formula; symmetry; case; theory; density of states within about 0.4 eV of the Fermi energy [states/eV per atom]; spin polarization near the Fermi level [%]; total magnetization of the cell [μB]; maximum spin magnetic moment on a single atom [μB]
Mn₃Fe₈Si₅; Pm3̄m, No. 221; neutral V_{Si} (site 3 of 3), 32-atom cell; PBEsol; 0.687; 68.51; 14.01; 2.304
PdNi₆; R3̄m, No. 166; Co_{Ni} (site 2 of 3), 4.17% Co; PBEsol; 1.457; -66.85; 17.94; 1.838